At the r2SCAN + transition-state theory with a kT/h prefactor level, O-vacancy defect near the interface of an amorphous SiO2 film on amorphous InGaZnO4 (1.2 Å into the amorphous InGaZnO4 from interface 2, total charge +2, reaction: H in the O vacancy + H on a nearby anion → the vacancy + H2) (remark: one path at one site in one model; the bonds that change differ from those named; may include a change elsewhere in the stack; not checked against measurements) shows a log10 k_r (s⁻¹, ZPE-corrected, T = 125 °C) of 2.2 and a log10 k_r (s⁻¹, ZPE-corrected, T = 400 °C) of 6.8. According to DFT (r2SCAN), a Zn atom (neighbours O at 1.93, 1.99, 2.01, 2.15 and 2.17 Å; nearest metal Zn at 2.76 Å; 2.98 Å from the defect) at an O vacancy holding one H (charge 0; as H on metal; the missing O was bonded to 3 Ga; nearest metals Ga at 1.8 Å, Ga at 1.9 Å, Ga at 2.3 Å, Zn at 3.1 Å and Zn at 3.2 Å) in amorphous Ga-Zn oxide (Ga:Zn = 1:1) (remark: not checked against measurements; a learned potential made the glass; the isotropic part lacks core polarization; this form is never the stable one in HSE06) has an isotropic HFCC of ⁶⁷Zn of 11.7 MHz, a ⁶⁷Zn HFC tensor principal value of least magnitude of 10.6 MHz, a zinc-67 principal hyperfine parameter A of intermediate magnitude of 10.7 MHz and a ⁶⁷Zn hyperfine tensor eigenvalue of greatest magnitude of 13.7 MHz. At the scalar-relativistic CCSD(T) level, the Zn–Mo pair (neutral atoms, isolated) (lowest-energy state found, classical scattering from the repulsive branch, as a function of c.m. collision energy) (remark: not checked against measurements) shows a MTCS at 100 eV of 4.15 Å², a MTCS at 300 eV of 2.55 Å², a MTCS at 1000 eV of 1.41 Å² and a MTCS at 3000 eV of 0.763 Å². According to ωB97X-D3(BJ), gaseous PtBr(CO)2⁺ (singlet, cation of: bromodicarbonylplatinum) has a Pt partial atomic charge (Hirshfeld) of 0.53 e, a Br partial atomic charge (Hirshfeld) of 0.00 e, a minimum Hirshfeld charge on a single CO ligand of 0.22 e and a maximum Hirshfeld ligand charge q_max(CO) of 0.25 e. According to LDA + Landauer transport, the D022 Al3Ti(112) / 7.3 F atoms per nm² / D022 Al3Ti(112) junction (listed from the bottom up, close-packed rows parallel, the two leads twinned) (remark: the same calculation in r2SCAN missed its lab check on sharp joins of pure metals; an idealized interface; its magnetic state is unsure; a lower structure may exist) has an areal resistance of 2.58 fΩ m², a 1 − T̄ (T̄ = mean electron transmission probability) of 57.0 % and a ballistic Landauer conductance per unit area of 0.2205 ×10¹⁵ S/m². At the PBEsol ΔSCF on HSE06 geometries level, an O atom (bonded to 2 Si at 1.61 to 1.62 Å with an angle of 157°; 4.6 Å into the amorphous SiO2 from the interface) in a stack of SiO2 on Si(001) under 1.5% biaxial tension (remark: atoms' shifts narrowly missed their lab check; one small model of the interface) shows an O 1s chemical shift from the average binding energy in the bulk-like region of the amorphous SiO2 of 0.10 eV, an initial-state O 1s core-level shift with respect to the average line position inside the a-SiO2 of 0.18 eV and a core-hole screening contribution to the O 1s shift with respect to the average line in the interior of the amorphous SiO2 of -0.08 eV. At the DFT (r2SCAN) level, a self-trapped hole center in the peroxide configuration (q = +2) in amorphous In-Ga-Zn oxide (5:1:3 cation ratio) (on atoms within a few Å of an O site at the top of the valence band, originally bonded to Zn at 1.98 Å, Ga at 1.99 Å, Zn at 2.16 Å, In at 2.16 Å, Fermi level at the conduction band minimum, against the perfect film) (remark: a learned potential made the glass; not checked against measurements, and a related check on crystals missed; one site in one model; the holes would rather be in the valence band) shows a formation energy in charge state +2 of 2.15 eV. At the RPBE//rev-vdW-DF2 level, SiI3 adsorbed on Si-terminated tetragonal WSi2(112) (remark: the same calculation in rev-vdW-DF2 missed its lab check) shows a formation energy referenced to gas-phase HI, SiH4 and H2 of -2.43 eV. According to r2SCAN+rVV10, wurtzite-structure AlN containing 4.17 at.% calcium and 4.17 at.% hafnium relative to total cations (σ = 0, single SQS configuration, Al44Ca2Hf2N48) (remark: not checked against measurements) has an a-axis lattice parameter of 3.154 Å and a lattice constant c of 5.006 Å. At the harmonic transition-state theory on rev-vdW-DF2 level, CCN* → C2* + N* on the Si-terminated CoSi2(111) surface (remark: this method missed its lab check on barriers; the surface itself rearranges) shows a log10 k_f(200 °C) in s⁻¹ of 0.7, a log10 k_f(300 °C) in s⁻¹ of 2.8, a log10 k_f(400 °C) in s⁻¹ of 4.3 and a log10 of the reverse rate constant in s⁻¹ at 300 °C, per site at unit coverages of 9.5. At the HSE06 on r2SCAN geometries level, tin on the germanium site at the undissociated screw dislocation in Ge in Fd-3m, no. 227 (Burgers vector 1/2⟨110⟩, line along ⟨110⟩, core structure: glide set, reconstructed with a double period, one defect per 16.1 Å of line) (remark: not checked against measurements; an electronic state is unsure) shows a ground-state charge of the core-segregated defect, Fermi level 48% of the gap above the valence band edge of 0.00 e and a most stable charge state in the bulk with the Fermi level 48% of the way up the gap of 0.00 e. At the r2SCAN on r2SCAN+rVV10 geometries level, a surface O atom (bonded to H and Si, and to Ta of the adsorbate; level with the adsorbate-free surface's top heavy atom) beside the adsorbed product of the step O-TaCl4* + SiH4 → O-TaHCl3* + SiH3Cl (earlier: TaCl5 binds at O-H and loses Cl as HCl) on α-cristobalite SiO2(101) surface with 4.9 single silanol groups per nm² (adsorbed at an areal density of 0.61/nm²) (remark: the product may have lower forms) shows an O Bader charge (ground state) of -1.47 e and a final-state Bader charge of O, including the core-hole charge of -0.90 e. At the r2SCAN-D4//ωB97X-D3(BJ) level, the electron-impact fragmentation of AlHI gas into the cation AlH⁺ and the atomic anion I⁻ (remark: not checked against measurements) shows a reaction threshold energy from thermochemistry at 0 K of 7.56 eV. At the DFT (r2SCAN) level, an In atom (neighbours O at 2.07, 2.07, 2.16, 2.19 and 2.37 Å; nearest metal In at 3.31 Å; 2.62 Å from the defect) at an O vacancy (charge +1; the missing O was bonded to 4 In; nearest metals In at 2.1 Å, In at 2.2 Å, In at 2.6 Å, In at 2.6 Å and In at 3.7 Å) in non-crystalline In–Ga–Zn oxide with [In]:[Ga]:[Zn] = 3:1:1 (remark: not checked against measurements; a learned potential made the glass; it may ionize in a larger cell; this method's Ga and In couplings were 30 to 70% too small in two measured radicals; the isotropic part lacks core polarization; this form is never the stable one in HSE06) shows an isotropic hyperfine constant A_iso of ¹¹⁵In of 144 MHz, a principal hyperfine parameter A_ii of ¹¹⁵In (smallest in magnitude) of 141 MHz, a ¹¹⁵In A-tensor principal value (middle by absolute value) of 142 MHz and a ¹¹⁵In HFCC (largest-magnitude principal component) of 147 MHz. At the PBEsol on rescaled r2SCAN geometries level, the Al_Mo + C_i defect complex in Mo in Im-3m, no. 229 (108-site supercell, pair separation 3.53 Å, 2 common host neighbors, C coordinated by 6 Mo) (remark: not checked against measurements; the interaction reaches far, so further shells and periodic images may matter) shows an E_b (positive if bound) of 0.150 eV. At the r2SCAN + spin-orbit coupling + Boltzmann transport with a constant mean free path level, CaPdIn2 in Cmcm, no. 63 (at the r2SCAN equilibrium geometry, lattice constants ordered a < c < b) (remark: the same calculation in r2SCAN missed its lab check; a component's sign depends on the scattering that is assumed) shows a normal Hall coefficient at 295 K (low field along a, negative for n-type conduction) of -0.774 ×10⁻¹⁰ m³/C, a normal Hall coefficient at 295 K (low field along b, negative for n-type conduction) of 3.85 ×10⁻¹⁰ m³/C, an ordinary part of the weak-field Hall coefficient at 295 K for H//c (R_H < 0 if electron-like) of -1.13 ×10⁻¹⁰ m³/C and a directionally averaged low-field Hall coefficient R_0 at T = 295 K of 0.647 ×10⁻¹⁰ m³/C.